First-principles data

With r2SCAN+rVV10+SOC, we obtain for ZnPS3 (C2/m) a formation enthalpy of -0.60 eV per atom.
Calculations on Sn4PbS2Se3 (Imm2) with hybrid DFT (HSE06) yield a formation enthalpy of -0.42 eV per atom.
Calculations on Cs2MnCl5Br (I4mm) with SCAN+rVV10 (remark: doubtful: it includes the strain energy of another functional's geometry) yield a formation enthalpy of -1.78 eV per atom.
With PET-MAD-S 1.6 (machine-learned potential), we obtain for Ba2Cd2Au4ZnCu (C222) a formation enthalpy of -0.48 eV per atom.
Calculations on chalcopyrite silver aluminum disulfide with DFT (LDA) yield a formation enthalpy of -0.84 eV per atom.
Calculations on Pb2TeBr2 (R-3m) with optB88-vdW yield a formation enthalpy of -0.93 eV per atom.
With vdW-DF-cx, we obtain for CaAuAl6 (P4/mmm) a formation enthalpy of -0.29 eV per atom.
With SevenNet-0 (machine-learned potential), we obtain for PbGe3Sn2S2Se4 (Amm2) a formation enthalpy of -0.33 eV per atom.
With DFT (PBEsol), we obtain for KAlMo2O8 (potassium aluminium molybdate) (P-3m1) a formation enthalpy of -2.30 eV per atom.
With r2SCAN+D3(BJ), we obtain for ScSbO4 (P2_1/c) a formation enthalpy of -2.61 eV per atom.
Calculations on K2TeCl4 (I4/mmm) with WC yield a formation enthalpy of -1.37 eV per atom.
Calculations on Ge2Bi2STe4 (R3m) with mBEEF (remark: doubtful: it includes the strain energy of another functional's geometry) yield a formation enthalpy of -0.08 eV per atom.
Calculations on Rb5HBr3F (Cm) with SevenNet-l3i5 (machine-learned potential) yield a formation enthalpy of -1.65 eV per atom.
Calculations on InPd2Cu (Fm-3m) with DFT (r2SCAN) yield a formation enthalpy of -0.42 eV per atom.
With r2SCAN+rVV10+SOC, we obtain for Mg2AuGaS4 (I-42m) a formation enthalpy of -1.09 eV per atom.
With hybrid DFT (HSE06), we obtain for ScY2AlO6 (C2/m) a formation enthalpy of -3.54 eV per atom.